Simulation summary

InAlSe3 (space group R-3)
functional: r2SCAN
electron effective mass: 0.07 electron masses

MgTiO3 (magnesium metatitanate) (space group I4/mcm)
functional: PBEsol
remark: doubtful
electron effective mass: 0.78 electron masses

NaCO2 (space group P21/c), +1% uniaxial strain along [010]
functional: WC
electron effective mass: 2.79 electron masses

GeSi5N8 (space group Pm), (010) biaxial strain, ε = +2.4%
functional: AM05
remark: doubtful
electron effective mass: 0.79 electron masses

PbMgBr2I2 (space group Pmm2)
functional: r2SCAN+D3(BJ)
electron effective mass: 1.01 electron masses

In2Al3As5 (space group R3m), (0001) biaxial strain, ε = +2%
functional: LDA
electron effective mass: 0.04 electron masses

HfSnS4 (space group Cm)
functional: AM05
remark: doubtful: the gap is so narrow that the bands may be inverted
electron effective mass: 0.47 electron masses

Pb3ZrTi2O9 (space group P4mm)
functional: PBE
electron effective mass: 0.99 electron masses

chalcopyrite zinc silicon diarsenide
functional: PBEsol
electron effective mass: 0.34 electron masses

Li2SrSnS4 (space group I-42m), under 3 GPa pressure
functional: r2SCAN
electron effective mass: 0.75 electron masses

MgSiSb2 (space group Pna21)
functional: r2SCAN+D4
electron effective mass: 0.37 electron masses

Ba3ZrHf2O9 (space group P4/mmm)
functional: LDA
electron effective mass: 0.49 electron masses

MgCdSnGeO6 (space group R3), (0001) biaxial strain, ε = +3%
functional: optB88-vdW
electron effective mass: 0.22 electron masses

PbHgTe2 (space group R3m), +3.6% biaxial strain in (0001), no Poisson relaxation
functional: LDA
electron effective mass: 0.26 electron masses

GaAl3N4 (space group P-43m)
functional: r2SCAN
electron effective mass: 0.43 electron masses

Cd4Zn2SSe5 (space group P3m1)
functional: PBEsol
electron effective mass: 0.07 electron masses

CsRbAgInCl6 (space group F-43m)
functional: PBEsol
electron effective mass: 0.26 electron masses

Ge4SSe2Te (space group Pm)
functional: rev-vdW-DF2
remark: doubtful
electron effective mass: 0.24 electron masses

CdPTe3 (space group C2/m), +3.6% biaxial strain in the (001) plane, other dimensions held
functional: PBEsol+D3(BJ)
remark: doubtful: the gap is so narrow that the bands may be inverted
electron effective mass: 0.12 electron masses

β-trisilicon tetranitride
functional: revPBE
electron effective mass: 0.51 electron masses
experiment: Si3N4 (amorphous): electron mass = 0.5 m_e (film, approximate value)

orthorhombic zinc germanium dinitride, +2% biaxial strain in (001), no Poisson relaxation
functional: PBE+D3
electron effective mass: 0.15 electron masses

MgO (magnesia), +3% [111] uniaxial strain, lateral dimensions fixed
functional: LDA
electron effective mass: 0.35 electron masses

Sc3InAlN5 (space group Cm), (100) biaxial strain, ε = +1.2%
functional: r2SCAN
electron effective mass: 0.48 electron masses

Y4Ti3SnO14 (space group R-3m), +3% shear strain between [1-100] and [11-20]
functional: r2SCAN
remark: doubtful
electron effective mass: 1.58 electron masses

Pb3Zr2HfO9 (space group Amm2)
functional: PBE+U
electron effective mass: 0.33 electron masses

YGaAl2N4 (space group C2/m), in the unit cell of YScAl2N4
functional: LDA
electron effective mass: 0.37 electron masses

BaAg2GeS4 (space group I-42m), +2% biaxial strain in the (001) plane
functional: LAK
electron effective mass: 0.25 electron masses

HfGeO4 (hafnium germanate) (space group Cmmm), (001) biaxial strain, ε = -1%
functional: LAK
electron effective mass: 0.39 electron masses

GeSi2N4 (space group R3m)
functional: PBEsol
electron effective mass: 0.37 electron masses

calcite LuBO3 (space group R-3c), +2% biaxial strain in the (0001) plane, other dimensions held
functional: r2SCAN+D3(BJ)
electron effective mass: 0.45 electron masses

Sr2AlTaO6 (strontium aluminum tantalate) (space group P4/mmm), +2% biaxial strain in (001), no Poisson relaxation
functional: PBEsol
remark: doubtful
electron effective mass: 0.42 electron masses

BaPbSn2O6 (space group Pmm2)
functional: MS2
electron effective mass: 0.25 electron masses